| Formula | Symmetry | Theory | Density of states within about 0.4 eV of the Fermi energy [states/eV per atom] |
|---|---|---|---|
| Ge5Si5C4 | R3m | GFN1-xTB (tight binding) | 0.138 |